[PBEsol] GaKGeBrCl5 [P1]: Hill-averaged shear modulus GH = 5.82 GPa, Hill Young's modulus EH = 15.42 GPa, Poisson's ratio from the Hill-averaged bulk and shear moduli = 0.325, longitudinal sound velocity vl (polycrystalline) = 2.817 km s⁻¹, polycrystalline shear wave velocity = 1.435 km s⁻¹
[rSCAN] Ag2AuTi [I4/mmm] (remark: doubtful: it relaxed to a cell whose proportions differ from the given one's by over 8%): calculated electronic band gap = 0.00 eV
[HSE06] Ti2S3 [R-3m]: calculated electronic band gap = 0.00 eV
[MS-B86bl] InSrBaAsO6 [F-43m]: calculated min. direct gap = 0.250 eV
[r2SCAN] CoNi3In4 [Im-3m]: density of states within about 0.2 eV of the Fermi energy = 0.338 states/eV per atom, spin polarization around the Fermi energy = -5.63 %, maximum local spin moment = 1.539 μ_B
[vdW-DF3-opt1] VAg3S3Se [R3m]: enthalpy of formation = -0.38 eV per atom
[PBEsol] Pt2CoMo [Cmcm]: K0 = 287 GPa
[HSE06] SrPb5S6 [C2/m], at 1.5 GPa: lowest Γ-point phonon frequency excluding acoustic modes (imaginary reported as negative) = 48.77 1/cm